Computed values

According to WC, Ca2PoTe in P4/mmm (remark: doubtful: it includes the strain energy of another functional's geometry) has a ΔE_mix vs. Fm-3m CaPo and Fm-3m CaTe of 5.922 meV/atom.